## the gas-phase reaction [La(iPr)3]2 → 2 La(iPr)3
r2SCAN-D4//PBE0-D3(BJ) results
remark: not checked against measurements
dissociation enthalpy at 298 K: 140.5 kJ/mol

## amorphous In-Ga oxide (In:Ga = 3:1), Ga atom (bonded to 4 O at 1.82 to 1.85 Å), defect-free, quenched sample 4
LAK on r2SCAN geometries results
remark: such values missed their lab check; a learned potential made the glass
quadrupole coupling C_Q of ⁷¹Ga: 8.6 MHz

## bare Co(0001) surface, surface Co atom (bonded to 9 Co, and to N and F of the adsorbate; 0.3 Å above the adsorbate-free surface's top heavy atom) beside reacted NF3 (split into N (on Co) and 3 × F (on Co)), surface concentration Γ = 1.19 nm⁻²
r2SCAN on r2SCAN+rVV10 geometries results
remark: other products may be lower
Bader charge of Co (ground state): 0.46 e
Bader charge of Co (with the core hole, counting its charge): 0.27 e
local spin moment of Co (ground state): 1.90 μB
local spin moment of Co (with the core hole): 0.30 μB

## SiO* → O* + Si* on Al/Ni-terminated NiAl(110)
optB88-vdW//rev-vdW-DF2 results
remark: the same calculation in rev-vdW-DF2 missed its lab check
activation barrier from the adsorbed reactant: 0.51 eV
energy of the transition state relative to the gas-phase reactant: -1.68 eV

## rearranged, initially bare monoclinic HfO2(001) surface at an adsorbed HCl coverage of 2.8 nm⁻², 1.05 nm² surface cell
r2SCAN+rVV10 results
remark: from a provisional projection
mean ICOHP of the intact back bonds to O before the modification (surface Hf bonded to 1 Cl of the added atoms): -5.34 eV
mean ICOHP of the intact back bonds to O after the modification (surface Hf bonded to 1 Cl of the added atoms): -4.82 eV

## O vacancy near the interface of the (001) face of monoclinic HfO2 on amorphous SiO2, interface 1, depth 2.0 Å into a-SiO2, 2 silicon neighbors
TASK results
remark: one site in one model; a metastable level in HSE06; the same calculation in HSE06 missed its lab check
transition level above valence band of monoclinic HfO2 (+2/+1): 3.45 eV

## vacant O site near the boundary between non-crystalline HfO2 and non-crystalline In2O3, 6.5 Å into the amorphous In2O3 from interface 1, total charge +2, reaction: H in the O vacancy + H on a nearby anion → the vacancy + H2
HSE06 + transition-state theory with a kT/h prefactor results
remark: one path at one site in one model; may include a change elsewhere in the stack; the products have a lower arrangement; not checked against measurements
log10 of the zero-point-corrected reverse rate per second (at 125 °C): 5.7
log10 of the zero-point-corrected reverse rate per second (at 400 °C): 8.9

## layer of adsorbed SiH on Si-terminated ZrSi2(021) (lattice parameters c < a < b), surface cell area 0.92 nm²
rev-vdW-DF2 results
remark: not checked against measurements
mean formation energy per adsorbate (1.1 per nm², against SiH4(g) and H2(g)): -0.77 eV
mean formation energy per adsorbate (6.6 per nm², against SiH4(g) and H2(g)): -0.60 eV
mean formation energy per adsorbate (8.7 per nm², against SiH4(g) and H2(g)): -0.47 eV
mean formation energy per adsorbate (10.9 per nm², against SiH4(g) and H2(g)): -0.34 eV

## dissociation of adsorbed CHCH(CH)O into adsorbed CHCH(C)O and H on Ir(211)
harmonic transition-state theory on RPBE//rev-vdW-DF2 results
log10 of the forward rate constant in s⁻¹ (200 °C): 7.0
log10 of the forward rate constant in s⁻¹ (300 °C): 8.1
log10 of the forward rate constant in s⁻¹ (400 °C): 8.9
log10 of the backward rate constant in s⁻¹ (300 °C, per site at unit coverages): 5.7

## H2SO4-mediated Si–N bond cleavage in the Si(NH2)2F-NHSiH3 cluster model of SiN_x in water, 1 M pre-complexed etchant, +3 explicit H2O, associative route
ωB97M-V/C-PCM//B3LYP-D4 results
remark: this method missed its lab check; probably overstates the barrier, as another protonated group would leave first; ωB97M-V's Si-N barriers are far below those from measured etch rates
Gibbs energy barrier at 25 °C (largest rise from the reactants or any minimum reached first): 47.3 kJ/mol
log10 of the Eyring rate per bond in s⁻¹ (25 °C, 1 mol/L of preassociated etchant): 4.5

## a-MoO3 surface (4.1 OH nm⁻²) representing the native oxide of molybdenum, reaction [C4H9S]* + MoCl5 → Cl* + [C4H9S]MoCl4 at a full inhibitor layer of butanethiol (bound by BuSH + OH* → C4H9S* + H2O; 4.1 per nm²), less one molecule per cell,, 1.46 nm² supercell
HSE06-D3(BJ)//r2SCAN+rVV10 results
remark: not checked against measurements; a structure isn't fully relaxed; one patch of a glass that a learned potential made; other bonds change too
reaction energy (from the separated reactants to the adsorbed products): -0.58 eV

## gas-phase dissociative ionization e⁻ + Co(MeCp) → Co⁺ + MeCp + 2 e⁻
PBE0-D3(BJ)//ωB97X-D3(BJ) results
remark: not checked against measurements
thermochemical threshold energy at 0 K: 10.29 eV

## gas-phase dissociation GaCl(NEtMe) → GaCl + NEtMe
CCSD(T)//ωB97X-D3(BJ) results
remark: not checked against measurements
bond dissociation energy at 0 K: 0.90 eV

## atomic N adsorbed on a free monolayer of WS2, coverage 0.72 per nm², reacted: NS (with S from the surface, on W)
RPBE-D3//r2SCAN+rVV10 results
remark: not checked against measurements; other products may be lower
reactive adsorption energy from the gas (negative if exothermic): -2.85 eV

## self-standing TiO2(001) film of 6 cationic layers derived from the bulk brookite structure, top and bottom surfaces each with 2 O swapped for as many NH per 50 Å², Miller indices of the 9.2 × 5.4 × 5.1 Å cell
one-shot HSE06 on r2SCAN+rVV10 orbitals and geometries results
remark: not checked against measurements; sensitive to the arrangement of H; the k-mesh can miss a band edge
ionisation energy (mean of both faces): 7.44 eV

## t-ZrO2, Ru-for-Zr substitution
DD-RSH-CAM results
distance from the Ru atom to its nearest neighbour, O (charge -1): 2.02 Å
displacement of the Ru atom from the lattice site (charge -1): 0.35 Å
distance from the Ru atom to its nearest neighbour, O (charge -2): 2.12 Å
displacement of the Ru atom from the lattice site (charge -2): 0.25 Å
distance from the Ru atom to its nearest neighbour, O (charge -4): 2.02 Å
displacement of the Ru atom from the lattice site (charge -4): 1.27 Å

## cubic Y2O3 (space group Ia-3), Cl-for-O substitution
r2SCAN with HSE06 band edges results
remark: a further charge may be stable; this method missed its lab check
highest stable charge: 1 e
lowest stable charge: 0.00 e

## rock salt Al0.67Sc0.33N with P on 8.33% of the anion sites, σ = 0, single SQS configuration, Al32Sc16P4N44
PBEsol results
remark: the same calculation in r2SCAN+rVV10 missed its lab check
energy relative to the wurtzite phase: 132.6 meV per formula unit

## gas-phase dissociative ionization e⁻ + GeCl(NMe2) → GeCl + NMe2⁺ + 2 e⁻
ωB97M-V//ωB97X-D3(BJ) results
remark: not checked against measurements; a ground state's spin is unsure; the ion is taken intact, though it has a lower isomer
thermochemical threshold energy at 0 K: 12.10 eV

## appearance of F⁺ from gaseous AsFCl2 under electron impact (co-products: AsCl2 + 2 e⁻)
PBE0-D3(BJ)//ωB97X-D3(BJ) results
remark: not checked against measurements
thermochemical threshold energy at 0 K: 21.81 eV

## gaseous CH2ClCH2Cl, name: 1,2-dichloroethane
ωB97X-D3(BJ) results
Hirshfeld charge on each Cl atom: -0.06 e
Hirshfeld charge on each CH2 group: 0.06 e

## amorphous In-Zn mixed oxide with a molar In-to-Zn ratio of 1:3, Zn atom (neighbours O at 1.89, 1.99 and 2.00 Å; H at 1.71 Å; nearest metal Zn at 2.72 Å; 1.71 Å from the defect) at an O vacancy holding one H (charge -1; as H on metal; the missing O was bonded to 1 In and 3 Zn; nearest metals Zn at 2.0 Å, Zn at 2.1 Å, Zn at 2.4 Å, In at 2.5 Å and Zn at 3.1 Å)
r2SCAN results
remark: such values missed their lab check; a learned potential made the glass; it may ionize in a larger cell; metals trap two of the electrons, and in HSE06 such forms are almost never as stable as charge +1; includes a lasting rearrangement of the glass
quadrupole coupling C_Q of ⁶⁷Zn: 16.8 MHz
field-gradient asymmetry η: 0.73

## elementary step Mo(HF)NF2* → MoNF2* + HF* on the Mo/N termination of β-Mo2N(001)
rev-vdW-DF2 results
Mo-F distance in the transition state (breaking bond): 3.55 Å
magnitude of the transition state's imaginary frequency (rigid slab): 36 cm-1
net Bader charge on the adsorbate in the transition state: -1.10 e
zero-point correction to the forward barrier: 0.05 eV

## bilayer of a-Al2O3 on top of a-InGaZnO4, O atom (bonded to 2 Al at 1.76 to 1.82 Å and 1 Ga at 1.96 Å; 0.9 Å into the amorphous Al2O3 from the interface) in a stack
r2SCAN ΔSCF on HSE06 geometries results
remark: atoms' shifts narrowly missed their lab check; one small model of the interface; the band offset between the layers probably has the wrong sign
core-level O 1s binding-energy shift (relative to the mean line inside the amorphous InGaZnO4): -0.03 eV

## gas-phase reaction CoCp2 + NH3 → CoCp(NH2) + CpH
ωB97M(2)//PBE0-D3(BJ) results
remark: not checked against measurements; far from the other functionals; a ground state's spin is unsure
reaction enthalpy at 298 K: 252.1 kJ/mol

## low-density a-InGaZnO4 model with ρ = 4.75 g·cm⁻³, H atom (neighbours Zn at 1.65 Å (which has 3 O), In at 2.08 Å (5 O); nearest O at 2.48 and 2.62 Å) at interstitial H (charge 0; as H on metal; nearest metals Zn at 1.6 Å, In at 2.1 Å, Zn at 3.2 Å, In at 3.5 Å and Ga at 3.6 Å)
r2SCAN results
remark: a learned potential made the glass; the structure isn't a minimum in HSE06; this form is never the stable one in HSE06
net s spin on the atom (in its PAW sphere): 0.147 electrons

## aqueous half-reaction [MoOCl2(OH)2(H2O)]⁻ + e⁻ ⇌ [MoCl2(OH)4]²⁻
PBE0-D3(BJ)/SMD//B3LYP-D4 with 12 explicit outer waters results
remark: the method's mean absolute error on like measurements is 0.19 V
standard reduction potential vs SHE: -0.42 V

## SiF4 on the 2×1 Si(100) surface, each dimer half OH- and half H-terminated, with the OH ends all on one side of the row, molecularly adsorbed at 0.85 per nm²
rev-vdW-DF2//r2SCAN+rVV10 results
remark: not checked against measurements
adsorption energy (negative if bound): -0.32 eV

## MgAl2O4 spinel, In-for-Al substitution, chemical potentials referenced to the elemental phases
r2SCAN with HSE06 band edges results
remark: not checked against measurements
formation energy with Fermi level in mid gap: 4.68 eV
most stable charge with Fermi level in mid gap: 0.00 e

## [Ni(H3SiO4)(H2O)5]⁺(aq), octahedral, triplet, ligand bound by 1 O, protonated at O ×3; ligand, in any protonation state: silicate
ωB97M-V/SMD//B3LYP-D4 with no outer waters results
Wiberg bond order from Ni to the ligand's O: 0.23
lowest Wiberg bond order from Ni to water: 0.15
highest Wiberg bond order from Ni to water: 0.16

## B(OiPr)3 adsorbed on hydroxylated α-Al2O3(0001), with 15.3 bridging OH per nm², molecularly adsorbed at 0.73 per nm²
HSE06-D3//r2SCAN+rVV10 results
remark: not checked against measurements
adsorption energy (negative if bound): -1.01 eV

## reaction Ru(cod)(CO)3(g) + 19 N2O(g) → Ru(s) + 11 CO2(g) + 6 H2(g) + 19 N2(g), cod: 1,5-cyclooctadiene
CCSD(T) with measured sublimation enthalpies results
reaction enthalpy at 298 K: -57.61 eV